Calculated properties

1. clean (110) surface of molybdenum, band of the symmetric Mo-C stretch of CH bonded to two C and three Mo (mixed with the Mo-C stretch of C bonded to three C and Mo; one mode per cell) at the reacting site after the step Pt(MeCp)Me3 → Pt(MeCp)Me2* + Me*, A_cell = 1.1 nm²: GGA-PBEsol (remark: not checked against measurements; other bonds also changed, which the equation doesn't show; the product may have lower forms) infrared band strength per cell for out-of-plane polarisation 0.1 km/mol
2. wurtzite ZnO in P63mc, Li on Zn's site next to a vacancy of Zn, charge -1, spin 1, about C1 symmetry, nucleus: O with 2 Zn at 1.97 Å and 1 Li at 1.99 Å, with the most spin: r2SCAN on HSE06 geometries (remark: in a test radical the isotropic part was over 25% off the all-electron value) isotropic hyperfine parameter a for ¹⁷O -48.7 MHz, ¹⁷O anisotropic hfi parameter (A∥ − a)/2 -58.4 MHz
3. OH-covered β-Ga2O3(010) (terminal hydroxyl density 5.8 nm⁻², bridging hydroxyl density 5.8 nm⁻²), surface Ga atom (bonded to 4 O, and to O of the adsorbate; 1.9 Å below the adsorbate-free surface's top heavy atom) beside the adsorbed product of the step OH* + H2O2 → OOH* + H2O, 0.73 nm⁻² coverage: HSE06 ΔSCF on r2SCAN+rVV10 geometries (remark: its lab check passed, but had no case like this; the product may have lower forms) Ga 2p3/2 relative binding energy (substrate line set to zero) 0.06 eV
4. non-crystalline In–Ga–Zn oxide with [In]:[Ga]:[Zn] = 3:2:1, Ga atom (bonded to 4 O; to 5 O without the defect; 3.38 Å from the defect) at an O vacancy holding one H (charge -1; as H on metal; the missing O was bonded to 1 In, 1 Ga and 1 Zn; nearest metals Zn at 1.9 Å, Ga at 1.9 Å, In at 2.2 Å, Ga at 3.2 Å and In at 3.7 Å): r²SCAN (remark: such values missed their lab check; a learned potential made the glass; metals trap two of the electrons, and in HSE06 such forms are almost never as stable as charge +1) ⁷¹Ga C_Q 22.1 MHz, η (EFG) 0.77